Simulation summary

Task: estimate the LAK on r²SCAN geometries result for a Ga atom (bonded to 4 O at 1.83 to 1.86 Å) in amorphous ternary oxide containing gallium and zinc in a mole ratio of 1 to 1 (pristine structure from quench run 2) (remark: such values missed their lab check; a learned potential made the glass; the sign means little, as η is near 1).
Answer: ⁷¹Ga QCC (C_Q) 12.5 MHz

Q: What does HSE06 on r²SCAN geometries give for a Zn atom (bonded to 4 O; 3.62 Å from the defect) at an O vacancy holding one H (charge +1; as H on metal; the missing O was bonded to 2 Ga and 1 Zn; nearest metals Ga at 1.8 Å, Zn at 2.0 Å, Ga at 2.5 Å, Zn at 3.1 Å and Ga at 3.3 Å) in amorphous ternary oxide containing gallium and zinc in a mole ratio of 2 to 1 (remark: such values missed their lab check; a learned potential made the glass)?
A: The ⁶⁷Zn C_Q is 26.8 MHz.

Q: What does r²SCAN+rVV10 give for the reaction Cl* + H* → HCl(g) (recombinative desorption) at neighbouring atoms of two dimers in one row (Ge-Cl and Ge-H) on otherwise bare Si₀.₇₅Ge₀.₂₅(001)-2×1 surface, biaxially strained by −1.0% to match the in-plane lattice of Si (2.36 nm² supercell) (remark: this method missed its lab check on barriers; one random arrangement of the alloy; the saddle may be that of another motion)?
A: The activation energy is 1.41 eV, the reverse activation barrier measured from the adsorbed final state is 0.10 eV and the overall barrier height, largest energy difference between any state and a later, higher one, counting desorption is 1.74 eV.

Task: estimate the LAK with a full core hole on r²SCAN geometries result for an O atom (neighbours Ga at 1.84 Å (which has 4 O), Ga at 1.86 Å (4 O), Zn at 1.89 Å (4 O); 2.48 Å from the defect) at an O vacancy (charge +2; the missing O was bonded to 3 Ga; nearest metals Ga at 2.5 Å, Ga at 2.7 Å, Ga at 3.3 Å, Zn at 3.3 Å and Zn at 3.4 Å) in amorphous multicomponent oxide with In, Ga and Zn cations in a mole ratio of 1:2:1 (remark: such values missed their lab check; a learned potential made the glass; includes a lasting rearrangement of the glass).
Answer: oxygen K-edge absorption threshold shift ΔE relative to the same atom in the absence of the defect 0.08 eV and defect-induced shift of the same atom's O K-edge absorption centroid -0.29 eV

Task: estimate the r²SCAN result for interstitial O at the coincidence interface of NiAl(110) with O-terminated α-quartz SiO2(0001) (one solute per 1.74 nm² of interface, lattice-matched at 15:8 surface cells with a 30° twist, mismatch strain of 2.9% and 0.8% taken up by SiO₂) (remark: not checked against measurements; an idealized interface, with no sites tried inside the SiO2; the partner has distorted).
Answer: segregation energy for the energetically preferred site, interstitial solute in bulk NiAl as reference (negative = stable segregation) -3.33 eV

Task: estimate the r²SCAN-D4/SMD//B3LYP-D4 result for the aqueous oxidation of the Si-Si bond of Si(SiH3)(SnH3)(OH)-SiH3 (a cluster model of SiGeSn) by HO2⁻ (3 further explicit waters, etchant at 1 mol/L, multistep oxidation) (remark: this method missed its lab check; a lower path may exist).
Answer: Gibbs free energy barrier at 25 °C (largest rise from the reactants or any preceding minimum) 43.4 kJ mol⁻¹ and per-bond log10 TST rate (rate in s⁻¹) for 1 M etchant at T = 25 °C 5.2

Q: What does RPBE//r²SCAN+rVV10 give for the etch step H(g) → H (on its neighbour Si), with the surface's Ge-Si parted (the first reaction of H• near the Ge-Si dimer bond of (*Si)2(*SiH)GeH) on Si₀.₅Ge₀.₅(100)-(2×1) with one H per dimer atom (initial Si site coordination: 1 H at 1.49 Å + 3 Ge at 2.38/2.39/2.44 Å, A_cell = 1.22 nm²) (remark: not checked against measurements; one random arrangement of the alloy)?
A: The product energy with respect to the separated reactants is -1.15 eV.

Q: What does r²SCAN+rVV10 give for the reaction Ti(NMe2)4 → C8H23N4Ti* + H* (by C-H scission; Ti(NMe2)4 = tetrakis(dimethylamido)titanium) at a full inhibitor layer of (dimethylamino)trimethylsilane (bound by SiMe3(NMe2) → SiC5H14N* + ½ H2; 1.9 per nm²), less one molecule per cell, on bare Ru(0001) (1.57 nm² cell) (remark: an unconfirmed saddle; the inhibitors move aside, over an unknown barrier)?
A: The transition-state Bader charge of the reacting Ru atom is 0.06 e, the transition-state Bader charge of the reacting C atom is 0.21 e and the transition-state Bader charge of the reacting H atom is -0.03 e.

Task: estimate the DD-r²SCAN result for substitutional chromium on the hafnium site (CrHf) in monoclinic HfO₂ (P2₁/c) (total magnetic moment 2 μB for q = +2 and 1 μB for q = +1) (remark: the same atoms are lower as another defect; such values missed their lab check).
Answer: effective phonon energy ħΩ in charge state +2, along the +2/+1 configuration coordinate 24 meV, structural relaxation energy of the q = +1 state from the atomic positions of the q = +2 state 1.08 eV, Huang–Rhys factor in charge state +1, starting from the geometry of charge state +2 34, effective phonon energy ħΩ in charge state +1, along the +2/+1 configuration coordinate 26 meV and emission FWHM at 0 K for electron capture in charge state +2 0.40 eV

Q: What does rev-vdW-DF2//r²SCAN+rVV10 give for SiCl4 adsorbed on amorphous Si3N4 with 4.3 NH2 and 4.3 NH per nm² (1.16 nm² cell) (remark: not checked against measurements; includes a surface proton's move; one patch of a glass that a learned potential made; the slab has a lower form)?
A: The E_ads of the molecule (negative = bound) is -1.02 eV.

Task: estimate the r²SCAN-D4//ωB97X-D3(BJ) result for the gas-phase dissociative ionization e⁻ + Ta(NEt)I3 → TaI3 + NEt⁺ (rearranged) + 2 e⁻ (remark: not checked against measurements; a ground state's spin is unsure).
Answer: thermodynamic threshold energy at 0 K 13.02 eV

Task: estimate the PBEsol + transition-state theory with r²SCAN vibrations result for the Si adatom on Si-terminated MnP-type IrSi(011) (ideal cut, lowest-energy termination) (remark: the same calculation in r2SCAN missed its lab check on pure metals' adatoms; the perfect crystal would probably distort at 0 K; the crystal distorts easily, so it may depend on the cell).
Answer: log10 of the defect diffusion coefficient along [100] in cm²/s at 300 °C -15.3

Q: What does B2GP-PLYP-D3(BJ)//ωB97X-D3(BJ) give for gaseous BMe2(NH2) (name: aminodimethylborane) (remark: not checked against measurements)?
A: The adiabatic ionization energy is 9.67 eV.

Q: What does r²SCAN give for O at the symmetric Σ7 [1̄11] tilt grain boundary on the (321) plane in bcc Mo (solute coverage of one atom per 0.93 nm²) (remark: this method missed its lab check)?
A: The solute binding energy at the most stable site relative to an interstitial site in bulk Mo, negative if bound is -2.42 eV.

Task: estimate the RPBE//r²SCAN+rVV10 result for the etch step (*O)3Si(OCH3) + HF(g) + H2O(g) → (*O)2SiF(OCH3) + *OH + H2O(g) (HF breaking the Si-O back bond, with H2O as the proton's relay) on α-cristobalite SiO2(101) with 4.9 single silanols per nm² (1.63 nm² cell) (remark: not checked against measurements).
Answer: combined adsorption energy E_ads of both molecules in the pre-reaction complex (negative if favourable) -0.87 eV, ΔE_rxn with reactants and products at infinite separation 0.86 eV and ΔE_rxn (separated reactants → separated products, best site found) -0.08 eV

Q: What does r²SCAN on r²SCAN+rVV10 geometries give for a C atom (in C6H6N; bonded to N and 2 C) of the adsorbed product of the step NH2* + aniline → NHPh* + NH3 on GaN(10-10), with one NH2 on each top Ga and one H on each top N (coverage 1.01 per nm²) (remark: the product may have lower forms)?
A: The ground-state q_Bader(C) is 0.34 e, the Q_Bader of C (final state, incl. core-hole charge) is -0.83 e and the Bader electron gain ΔN of the adsorbate in response to core ionization (overestimates the transferred charge) is 0.17.